Formula, Symmetry, Case, Theory, Electron work function [eV]
In6Co4Ca, "I-42m, #121", "(001) surface, 9.5 Å thick", r2SCAN, 4.49
MgScNi, -, "(001) film, about 8 Å thick (on the ordered crystal's own axes)", r2SCAN, 3.66
Ag6CaSr2, "P6/mmm, #191", "(10-10) surface, 14.1 Å thick", PBEsol, 3.33
W5NbTa4, "P4/mmm, #123", "(101) surface, 9.4 Å thick", r²SCAN+SOC, 3.97
SnFe3, -, "(10-10) thin film, thickness ≈ 9 Å, Ge substituted for the outermost Sn", HSE06, 4.53
NiTa, "P4/nmm, #129", "(001) surface, 17.3 Å thick", HISS+SOC, 4.71
NbZr2Se6, "C2/m, #12", "nanosheet, 2 ML", r²SCAN+SOC, 5.24
La3ZnAl3Si2, P-62m, "(10-10) surface, 6.2 Å film", r2SCAN, 2.45